{"formula": "reaction Ni(acac)2(g) + 6 NH3(g) → Ni(s) + 6 HCN(g) + 4 CO(g) + 13 H2(g)", "case": "acac: acetylacetonate", "xc": "r²SCAN+rVV10//rev-vdW-DF2", "remark": "this method missed its lab check, putting depositions too far uphill", "ΔE_elec of reaction [eV]": 21.38, "Δ_rG at 200 °C, p_i = 1 bar for every gas [eV]": 7.65, "Δ_rG at 300 °C, p_i = 1 bar for every gas [eV]": 5.46, "Δ_rG at 400 °C, p_i = 1 bar for every gas [eV]": 3.24}
{"formula": "amorphous In-Zn mixed oxide with a molar In-to-Zn ratio of 2:1", "case": "O atom (bonded to 3 In; to 3 In and 1 Zn without the defect; 1.87 Å from the defect) at an O vacancy (charge +2; the missing O was bonded to 3 In; nearest metals In at 2.1 Å, In at 2.5 Å, In at 2.8 Å, Zn at 3.0 Å and Zn at 3.3 Å)", "xc": "r2SCAN", "remark": "such values missed their lab check; a learned potential made the glass; includes a lasting rearrangement of the glass; the sign means little, as η is near 1", "¹⁷O quadrupolar coupling constant C_Q [MHz]": -3.39, "electric field gradient asymmetry parameter": 0.96}
{"formula": "amorphous In-Ga-Zn oxide (In:Ga:Zn = 10:1:1)", "case": "O atom (neighbours Ga at 1.88 Å (which has 5 O), Zn at 1.93 Å (4 O), In at 2.13 Å (5 O); 1.88 Å from the defect) at an O vacancy (charge +2; the missing O was bonded to 2 In and 1 Zn; nearest metals Zn at 2.2 Å, In at 2.3 Å, In at 2.9 Å, Ga at 3.0 Å and In at 3.6 Å), 1 eV broadening, energy scale calibrated to ZnO's measured peak", "xc": "r²SCAN with a full core hole", "remark": "such values missed their lab check; a learned potential made the glass", "X-ray absorption onset E_onset at the O K edge (0.25 Mb criterion) [eV]": 531.79, "centroid energy of the O K-edge absorption spectrum between 528 and 548 eV [eV]": 538.58, "O K-edge XAS peak position (1st of 4 peaks) [eV]": 534.4, "O K-edge absorption peak energy (2nd of 4 peaks) [eV]": 536.9, "position of the 3rd of 4 oxygen K-edge X-ray absorption peaks [eV]": 539.4, "photon energy of the 4th of 4 absorption maxima at the oxygen K edge [eV]": 542.9}
{"formula": "wurtzite ZnO with aluminum substituted on 8.33% of cation sites and a compensating cation-vacancy concentration of 4.17% of cation sites", "case": "0 GPa, one Zn₄₂Al₄O₄₈ quasirandom supercell, lowest of the unconstrained ferroelectric switching paths found, 48 formula units", "xc": "LDA", "remark": "not checked against measurements", "ferroelectric switching energy barrier [meV per formula unit]": 49.1}